First-principles data

Crystal; Symmetry; Method; Result
Ti3TaAl2C2; P3m1; r2SCAN+rVV10; "density ρ 6.03 g/cm3; E_compound − E_competing phases 1 meV/atom; energy of cohesion 6.52 eV per atom; density of states at the Fermi level 0.34 per eV per atom"
CdAu2F8; P4/mcc; DFT (r2SCAN); "density ρ 6.40 g/cm3; E_compound − E_competing phases -64 meV/atom; energy of cohesion 2.94 eV per atom"